- CoSi2 [#225], free-standing (110) nanofilm (thickness 0.75 nm), 4 atomic layers thick, top surface covered by an ordered chlorine overlayer at 5 atoms nm⁻², T = 300 K, current ∥ [001]: PBEsol on rescaled r2SCAN geometries (remark: not checked against measurements) ballistic conductance per unit width at E − EF = -0.2 eV 4.08 G₀/nm, ballistic conductance per unit width at E − EF = -0.1 eV 4.00 G₀/nm, ballistic conductance per unit width at E − EF = +0.1 eV 3.25 G₀/nm, ballistic conductance per unit width at E − EF = +0.2 eV 3.31 G₀/nm
- RuAl [Pm-3m], free-standing 1.12 nm thick (111) film, 13 atomic layers, both faces Al-terminated, with 6.5 Cl atoms/nm² adsorbed in an ordered layer on the top face, 300 K, current along [10-1]: PBEsol on rescaled r2SCAN geometries (remark: not checked against measurements) conductance per unit width in the ballistic limit 11.2 G₀/nm, ballistic conductance per unit area 0.777 ×10¹⁵ S/m², ballistic conductance per unit area normalised by its bulk value 0.567, conductivity relative to bulk at the same constant relaxation time 0.285, ballistic conductance relative to the clean film along the same crystal direction 1.03